Computed values

- elementary step Al(CH3)2Cl* ⟶ Al(CH3)Cl* + CH3* on Al3Ta(110) (Al termination) precovered with 3.6 N(CH3)2/nm², 1.4 nm² cell: harmonic transition-state theory on optB88-vdW//rev-vdW-DF2 (remark: the same calculation in rev-vdW-DF2 missed its lab check on clean surfaces' barriers; the layer rearranges into a higher form than its reference, and a lower one may exist; may be too fast, as any rise to the separated fragments isn't counted) log10 of the forward rate constant in s⁻¹ (200 °C) 7.9, log10 of the forward rate constant in s⁻¹ (300 °C) 8.8, log10 of the forward rate constant in s⁻¹ (400 °C) 9.5, log10 of the reaction probability per collision from the gas (300 °C, if the layer doesn't block it) -5.0
- the reaction NH3* + I* → NH2* + HI* on Al/Cu-terminated η2-CuAl(001) (axes b < c < a): harmonic transition-state theory on optB88-vdW//rev-vdW-DF2 (remark: the same calculation in rev-vdW-DF2 missed its lab check on barriers; a lower minimum lies just before the saddle) log10 of the forward rate constant in s⁻¹ (200 °C, per site at unit coverages) -4.9, log10 of the forward rate constant in s⁻¹ (300 °C, per site at unit coverages) -1.6, log10 of the forward rate constant in s⁻¹ (400 °C, per site at unit coverages) 0.8
- CH3CH2CH2(ads) → CH3CHCH2(ads) + H(ads) on Al/Cu-terminated θ-CuAl2(101): harmonic transition-state theory on RPBE//rev-vdW-DF2 log10 of the forward rate constant in s⁻¹ (200 °C) 0.3, log10 of the forward rate constant in s⁻¹ (300 °C) 2.5, log10 of the forward rate constant in s⁻¹ (400 °C) 4.0, log10 of the backward rate constant in s⁻¹ (300 °C, per site at unit coverages) 9.7
- CH3CH2O(a) → CH3CHO(a) + H(a) on the Pt(111) facet: harmonic transition-state theory on r2SCAN+rVV10//rev-vdW-DF2 (remark: the same calculation in rev-vdW-DF2 missed its lab check on barriers) log10 of the forward rate constant in s⁻¹ (200 °C) 11.4, log10 of the forward rate constant in s⁻¹ (300 °C) 11.7, log10 of the forward rate constant in s⁻¹ (400 °C) 11.9, log10 of the backward rate constant in s⁻¹ (300 °C, per site at unit coverages) 6.7
- reaction MoO2(acac)2* → MoO2(acac)* + acac* on Mo(321) precovered with 16.2 B per nm², 1.67 nm² cell, acac: acetylacetonate: harmonic transition-state theory on optB88-vdW//rev-vdW-DF2 (remark: the same calculation in rev-vdW-DF2 missed its lab check on clean surfaces' barriers; the barrier may be too high, as the path starts above the reactants' lowest state; may be too fast, as any rise to the separated fragments isn't counted) log10 of the forward rate constant in s⁻¹ (200 °C) -3.2, log10 of the forward rate constant in s⁻¹ (300 °C) -0.5, log10 of the forward rate constant in s⁻¹ (400 °C) 1.4, log10 of the reaction probability per collision from the gas (300 °C) 0.0
- the reaction CHCC* → CCC* + H* on Si-terminated Mo5Si3(110): harmonic transition-state theory on r2SCAN+rVV10//rev-vdW-DF2 (remark: the same calculation in rev-vdW-DF2 missed its lab check on barriers) log10 of the forward rate constant in s⁻¹ (200 °C) 3.0, log10 of the forward rate constant in s⁻¹ (300 °C) 4.8, log10 of the forward rate constant in s⁻¹ (400 °C) 6.0, log10 of the backward rate constant in s⁻¹ (300 °C, per site at unit coverages) 2.7
- TaBr(ad) → Ta(ad) + Br(ad) on the Si-terminated TaSi2(10-12) slab pre-dosed with 3.9 Cl per nm², 1.53 nm² cell: harmonic transition-state theory on RPBE//rev-vdW-DF2 (remark: the layer rearranges into a higher form than its reference, and a lower one may exist; only an estimate, as no saddle converged) log10 of the forward rate constant in s⁻¹ (200 °C) -12.1, log10 of the forward rate constant in s⁻¹ (300 °C) -7.9, log10 of the forward rate constant in s⁻¹ (400 °C) -4.9
- reaction Ti(CH3)2Cp2* + H* → Ti(CH3)Cp2* + CH4* on N/Ti-terminated TiN(100): harmonic transition-state theory on optB88-vdW//rev-vdW-DF2 (remark: the same calculation in rev-vdW-DF2 missed its lab check on barriers) log10 of the forward rate constant in s⁻¹ (200 °C, per site at unit coverages) 1.9, log10 of the forward rate constant in s⁻¹ (300 °C, per site at unit coverages) 3.8, log10 of the forward rate constant in s⁻¹ (400 °C, per site at unit coverages) 5.1, log10 of the backward rate constant in s⁻¹ (300 °C, per site at unit coverages) -9.4
- Ir(CH2CHCH2)3_ads → Ir(CH2CHCH2)2_ads + CH2CHCH2_ads on the Ir(211) slab (areal density of preadsorbed CH2CHCH2 = 2.2 nm⁻²), 1.82 nm² cell: harmonic transition-state theory on optB88-vdW//rev-vdW-DF2 (remark: the same calculation in rev-vdW-DF2 missed its lab check on clean surfaces' barriers; may be too fast, as any rise to the separated fragments isn't counted) log10 of the forward rate constant in s⁻¹ (200 °C) 11.1, log10 of the forward rate constant in s⁻¹ (300 °C) 11.5, log10 of the forward rate constant in s⁻¹ (400 °C) 11.8, log10 of the reaction probability per collision from the gas (300 °C, if the layer doesn't block it) 0.0
- breakdown of CHCHO already adsorbed on rhodium (100) into HCO* and CH*: harmonic transition-state theory on rev-vdW-DF2 (remark: this method missed its lab check on barriers) log10 of the forward rate constant in s⁻¹ (200 °C) 2.2, log10 of the forward rate constant in s⁻¹ (300 °C) 4.2, log10 of the forward rate constant in s⁻¹ (400 °C) 5.6, log10 of the backward rate constant in s⁻¹ (300 °C, per site at unit coverages) -2.7
- the reaction Al(CH3CH(CH2)CH3)3Br* → Al(CH3CH(CH2)CH3)2Br* + CH3CH(CH2)CH3* on Al-terminated D023-ZrAl3(110): harmonic transition-state theory on RPBE//rev-vdW-DF2 (remark: only an estimate, as no saddle converged) log10 of the forward rate constant in s⁻¹ (200 °C) 10.3, log10 of the forward rate constant in s⁻¹ (300 °C) 10.7, log10 of the forward rate constant in s⁻¹ (400 °C) 11.0, log10 of the backward rate constant in s⁻¹ (300 °C, per site at unit coverages) 7.0
- decomposition of adsorbed Al(N(CH3)2)3Cl to adsorbed Al(N(CH3)2)2Cl and adsorbed N(CH3)2 on Ni2Al3(10-11) with Al termination: harmonic transition-state theory on rev-vdW-DF2 (remark: this method missed its lab check on barriers) log10 of the forward rate constant in s⁻¹ (200 °C) 7.9, log10 of the forward rate constant in s⁻¹ (300 °C) 8.9, log10 of the forward rate constant in s⁻¹ (400 °C) 9.6, log10 of the backward rate constant in s⁻¹ (300 °C, per site at unit coverages) -0.9